DFT results

Compound	Symmetry	Method	Result
trigonal Ba2YCo2F11	P32	HSE	computed smallest direct band-gap energy Eg,dir 5.20 eV
orthorhombic CuMg2F6	Cmce	r²SCAN	computed smallest direct band-gap energy Eg,dir 2.15 eV
triclinic AuN2Te	P-1	HSE	computed smallest direct band-gap energy Eg,dir 1.93 eV; computed SOC-corrected band gap 1.13 eV; computed lowest direct bandgap including spin-orbit interaction 1.84 eV
Ca3Ga2N4	C2/c	HSE	computed smallest direct band-gap energy Eg,dir 3.18 eV; computed SOC-corrected band gap 3.18 eV